Computed values

formula	case	theory	remark	result
iPrOH adsorbed on bare CoSi2(111), ending in a Si-Co-Si trilayer	0.91 intact molecules per nm²	r²SCAN+rVV10	-	shortest bond from adsorbate O to surface Si 1.86 Å; largest Δr(C–O) upon adsorption 0.070 Å; largest change in C–C bond distance upon adsorption -0.014 Å; largest Δr(O–H) upon adsorption 0.012 Å
EtOH adsorbed on bare NiSi(010), in the setting Pnma, whose b is the shortest axis	0.89 intact molecules per nm²	r²SCAN+rVV10	the thin slab distorts; the surface is metastable, as it has a lower form	shortest bond from adsorbate O to surface Si 1.85 Å; largest Δr(C–O) upon adsorption 0.054 Å; largest Δr(O–H) upon adsorption 0.048 Å